First-principles data

HSE06 (relaxed in HSE06) predicts that nitrogen incorporated in place of oxygen in an amorphous Ga-Zn-O network (Ga-to-Zn ratio of 1 to 1) (Ga–O bond distances of 1.85, 1.86 and 1.87 Å at this oxygen site before the defect is introduced) (remark: a learned potential made the glass; not checked against measurements, and a related check on crystals missed; one site in one model) has an energy change on filling the oxygen vacancy from ½N2 (charge 0 before and -1 after, Fermi level at the conduction band edge, negative if favourable) of -0.20 eV and an energy change on filling the oxygen vacancy from ½N2 (charge +2 before and -1 after, Fermi level at the conduction band edge, negative if favourable) of -2.07 eV.

PBEsol on rescaled r2SCAN geometries gives C_i migration in Ta4N5 (#87) (path involves N kick-out, forming C_N) (remark: not checked against measurements) a migration energy E_m along [001] excluding zero-point energy of 2.92 eV and a diffusion barrier along [001] with r2SCAN zero-point correction of 2.87 eV.

r2SCAN gives interstitial H in non-crystalline SnO2 (+1 charge state, OH with O bonded to Sn×2 (2.08/2.18 Å), d(H···O) = 1.66 Å to the next O) (remark: a learned potential made the glass; this method's wavenumbers just missed their lab check) a harmonic O–H bond-stretching wavenumber of 3098 cm⁻¹, a length of the O–H bond of 0.997 angstrom and a net atomic charge of H from Bader analysis of 0.64 e.

RPBE//rev-vdW-DF2 predicts that the reaction H2O* → OH* + H* on Ru(0001) precovered with 1.9 (Cp) per nm² (1.59 nm² cell) (remark: any barrier to entering the layer is left out) has an apparent activation energy relative to the gas-phase reactant of 0.74 eV.